SO2 adsorbed on α-cristobalite SiO2(101) with 4.9 single silanols per nm², coverage 0.61 per nm², intact / HSE06-D3//r²SCAN+rVV10 (remark: the same calculation in r2SCAN+rVV10 missed its lab check) / adsorption energy (negative if bound) -0.54 eV